First-principles data

formula, case, theory, remark, ⁶⁹Ga A-tensor eigenvalue of least magnitude [MHz], ⁶⁹Ga principal hyperfine coupling constant (second largest in magnitude) [MHz], ⁶⁹Ga principal hyperfine coupling constant (largest in magnitude) [MHz]
wurtzite gallium nitride, "nearest-neighbor Fᵢ–V_Ga pair, charge -1, spin 1/2, about C1 symmetry, nucleus: Ga with 4 N at 1.93 to 1.95 Å, 1.93 Å from the atom with the most spin", DFT-HSE06, the isotropic part lacks core polarization, -89.7, -97.4, -102